Formula, Space group, Functional, Result
Cs₂TiTe₃, "Cmcm, no. 63", GGA-PBE, density ρ 3.61 g/cc; formation energy with respect to competing phases 60 meV per atom; cohesive energy per atom 3.23 eV/atom
Sc₅Ni₂Te₂, "Cmcm, no. 63", GGA-PBE, density ρ 5.23 g/cc; formation energy with respect to competing phases 19 meV per atom; cohesive energy per atom 4.65 eV/atom; DOS at E_F 1.12 per eV per atom